First-principles data

SnLaCsF<sub>6</sub> (space group P321)
functional: rSCAN
electron effective mass: 1.86 m_e

ordered Ta<sub>0.5</sub>Nb<sub>0.5</sub>P (space group C2), neutral Nb vacancy defect (site 2 of 2), 36-atom cell, from the pure elements
functional: GAM
remark: doubtful: it includes the strain energy of another functional's geometry
formation energy: 4.85 eV

Al<sub>3</sub>Ru<sub>6</sub>Nb<sub>2</sub>Ti (space group I4/mmm), neutral Ru vacancy defect (next to 4 Al and 4 Nb), 24-atom cell
functional: PBEsol
density of states within about 0.4 eV of the Fermi level: 0.418 states/eV per atom

ScPd7As2 (space group I4/mmm), (100) surface, 4.0 Å film
functional: HISS
calculated band gap: 0.00 eV

Co<sub>5</sub>Mo(10-10) surface (space group P-62m), 11.3 Å film
functional: r2SCAN+rVV10
remark: doubtful
surface energy: 3.00 J/m2

Sc4IrAl3 (space group Pmmm), neutral Ir-on-Sc antisite (next to 4 Al, 4 Ir and 6 Sc), 32-atom cell, from the pure elements
functional: vdW-DF
remark: doubtful: it includes the strain energy of another functional's geometry
formation energy: 0.41 eV

Al<sub>2</sub>AgMgSr(010) surface (space group Imm2), 9.0 Å film
functional: HSE06
remark: doubtful: it includes the strain energy of another functional's geometry
surface energy: 0.87 J/m2

IrTa (space group Pmma), In incorporated on the Ta sublattice (site 1 of 2), 1 in 12
functional: HSE03
density of states within about 0.4 eV of the Fermi level: 0.614 states/eV per atom